YScPdCu [F-43m] by r2SCAN => shortest Sc–Pd distance 2.93 angstrom, shortest Y–Cu distance 2.93 angstrom, shortest Y–Pd distance 2.93 angstrom